Simulation summary

Q: What does r2SCAN-D4//ωB97X-D3(BJ) give for the dissociative attachment of a free electron to AlOF2 (gas phase, products AlF2⁻ and O) (remark: not checked against measurements)?
A: The thermochemical threshold at 0 K is 2.79 eV.